First-principles data

With r2SCAN, we obtain for ScKHBP2O9 (space group P-1, no. 2) a r2SCAN band gap without spin-orbit coupling of 5.59 eV.
Calculations on ReNaF8 (space group P4/nmm, no. 129) with r2SCAN yield a r2SCAN band gap without spin-orbit coupling of 2.14 eV.
Calculations on NaRhSe2 (space group P-3m1) with r2SCAN yield a r2SCAN band gap without spin-orbit coupling of 0.90 eV.
Calculations on Ag2B2SeS3 (space group C2, no. 5) with r2SCAN yield a r2SCAN band gap without spin-orbit coupling of 2.17 eV.
In experiments on SnAlAgSe4 (tetragonal), the band gap is 1.85 eV. Calculations on SnAlAgSe4 (space group I-4, no. 82) with r2SCAN yield a r2SCAN band gap without spin-orbit coupling of 1.58 eV.
With r2SCAN, we obtain for K2PtI6O18 (space group R-3, no. 148) a r2SCAN band gap without spin-orbit coupling of 2.93 eV.
With r2SCAN, we obtain for C17H9ClN2O2 (space group P-1, no. 2) a r2SCAN band gap without spin-orbit coupling of 2.59 eV.
Calculations on C4H4BaO6 (barium tartrate) (space group P2_12_12_1, no. 19) with r2SCAN yield a r2SCAN band gap without spin-orbit coupling of 5.14 eV.